compound  symmetry  system  theory  result
Rb2Cu2HfS4  C222  under uniaxial strain of +1.5% in the [001] direction  DFT-HSE06  wavenumber of the lowest-lying optical phonon at the Brillouin zone centre (negative if imaginary) 41.87 cm^-1
Li4Ge4AsP3  R3m  -  DFT-r2SCAN  mass per unit volume 3.494 g/cm3; mean NN distance 2.516 Å; unit-cell edge length a 7.235 Å; lattice parameter c 15.29 Å; P–neighbour distance averaged over the 6 closest atoms 2.568 Å; As–neighbour distance averaged over the 6 closest atoms 2.617 Å
CoNiAg  I4mm  -  TPSS  mean density of states in a window of roughly ±0.2 eV centred on EF 0.882 states/eV per atom; ⟨vF⟩ 2.709 10⁵ m/s; spin polarization ratio near the Fermi energy -63.57 %; maximum spin magnetic moment on a single atom 1.799 μB
LiAgIn2Se4  I-4  -  HSE12s  elastic-constant Debye temperature TD 195.1 K